First-principles data

r²SCAN run on Ru (space group P63/mmc, #194), W_Ru + N_i defect complex, 96-site cell, d_pair = 4.56 Å, 1 host neighbor in common, CN(N–Ru) = 6 finished: minimum N-Ru distance = 1.98 angstrom